{"compound": "orthorhombic La₂ZrTaGe₂", "space_group": "Immm", "method": "BEEF-vdW", "D(E) averaged from about 0.2 eV below to about 0.2 eV above EF [states/eV per atom]": 1.031}
{"compound": "TiFeCoIn", "space_group": "F-43m", "method": "DFT-LDA", "remark": "without LO-TO splitting", "top zone-centre optical mode [cm-1]": 256}
{"compound": "orthorhombic Ba₂Cu₃Se₅", "space_group": "Cmmm", "method": "AM05", "remark": "doubtful: it includes the strain energy of another functional's geometry", "ΔEf [eV/atom]": -0.79}
{"compound": "tetragonal CaMgScAg₃", "space_group": "I4/mmm", "method": "PET-OMAD-S (machine-learned potential)", "polycrystalline shear modulus in the Voigt-Reuss-Hill approximation [GPa]": 15.21, "Young's modulus (Voigt–Reuss–Hill average) [GPa]": 41.86, "highest phonon frequency at q = 0 for the cell used in the calculation [cm-1]": 222.6, "enthalpy of mixing ΔH_mix from the P4/mmm end members Ca₂ScAg₃ and Mg₂ScAg₃ [meV/atom]": 10.95, "polycrystalline Poisson's ratio ν (Hill average)": 0.376, "longitudinal sound speed in the polycrystalline material [km/s]": 3.619}
{"compound": "rhombohedral FeInF₆", "space_group": "R3̄", "method": "GGA-PBEsol", "remark": "not the ground state; doubtful: two programs disagree under PBEsol", "mean atomic volume [Å^3/atom]": 14.1}
{"compound": "rhombohedral InGa₂Al₂N₅", "space_group": "R3m", "method": "optB88-vdW", "electron effective mass m* [m_e]": 0.19}
{"compound": "orthorhombic Ca₂Zn₂AsS₂Cl", "space_group": "Imm2", "method": "r²SCAN", "density ρ [g/cm3]": 3.572, "nearest-neighbor distance averaged over all atoms [Å]": 2.494, "cell parameter a [Å]": 5.170, "b lattice parameter [Å]": 5.795, "cell length c [Å]": 11.96, "average distance from the Zn site to its 6 nearest neighbors [Å]": 2.883}
{"compound": "PtRhB2", "space_group": "I-4m2", "method": "rev-vdW-DF2", "D(E) averaged from about 0.2 eV below to about 0.2 eV above EF [states/eV per atom]": 0.497, "average Fermi velocity [10⁵ m/s]": 4.628}
{"compound": "cubic WMn₂Ga", "space_group": "Fm3̄m", "method": "DFT-LDA", "D(E) averaged from about 0.2 eV below to about 0.2 eV above EF [states/eV per atom]": 1.015, "average Fermi velocity [10⁵ m/s]": 2.108, "DOS spin polarization near EF [%]": -25.23, "largest local magnetic moment (spin contribution) [μB]": 0.300}
{"compound": "orthorhombic La₂RhC", "space_group": "Immm", "method": "MACE-MPA-0 (machine-learned potential)", "mean atomic volume [Å^3/atom]": 26.4}
{"compound": "rhombohedral Mg₂SbN", "space_group": "R3̄m", "method": "HSE", "remark": "without LO-TO splitting", "top zone-centre optical mode [cm-1]": 494}
{"compound": "orthorhombic Ba₄P₂O", "space_group": "Cmce", "system": "+0.5% biaxial strain in the (001) plane", "method": "r²SCAN+SOC", "mean atomic volume [Å^3/atom]": 32.0}